First-principles data

According to r2SCAN+D3(BJ), a rhenium dopant on a niobium site (Re_{Nb}) in fergusonite LaNbO4 (C2/c) (substituted fraction x = 1/4) (remark: doubtful: the result may have an error that comes from the set-up or the analysis) has a largest spin moment on one atom of 0.964 μB.
According to HISS, cubic Ni3In (Pm-3m) has a density of states within about 0.4 eV of the Fermi level of 0.297 states/eV per atom, a spin polarisation near the Fermi level of -18.99 % and a largest spin moment on one atom of 0.580 μB.
When SiC (R3m) is measured, the band gap is 2.86 eV (21R, exciton energy gap, at 4.2 or 6 K). At the WC level, 21R-SiC (R3m) shows a computed widest gap near the Fermi level of 1.774 eV and a computed gap between filled and empty levels of 1.774 eV.
At the DFT (PBEsol) level, a monoclinic NaAsS2(001) slab (C2/c) (d_slab = 11.0 Å) shows an electron affinity of 4.2 eV.
According to r2SCAN+D3(BJ), a trigonal BaIrSbO6(11-20) slab (P312) (d_slab = 8.0 Å) has a largest spin moment on one atom of 0.484 μB.
According to hybrid DFT (HSE06), a trirutile Cr2TeO6(001) slab (d_slab = 9.1 Å) (remark: doubtful: the cell's symmetry or starting geometry may have kept it from a lower structure) has a shortest distance between two atoms of 1.577 Å.
According to SevenNet-l3i5 (machine-learned potential), a tetragonal BaSrW2O8(100) slab (I-4m2) (d_slab = 3.9 Å) has a surface energy of 0.3 J/m².
At the r2SCAN+rVV10 level, a cubic Cs2NaCrF6(110) slab (Fm-3m) (d_slab = 6.1 Å) shows a largest spin moment on one atom of 2.504 μB.
At the PBEsol+SOC level, trigonal Pd2In3 (P-3m1) shows a density of states within about 0.4 eV of the Fermi level of 0.289 states/eV per atom.
According to HSE06@PBE, a 2D form of Sb2SeS2 has a computed band gap of 1.4 eV.
At the HISS level, a hexagonal Hf6VAs2(10-10) slab (P-62m) (d_slab = 12.7 Å) shows a work function of 3.6 eV.
At the DFT (PBEsol) level, the (10-10) surface of Bi2SbTe (R-3m) (5.3 Å film) shows a work function of 4.0 eV.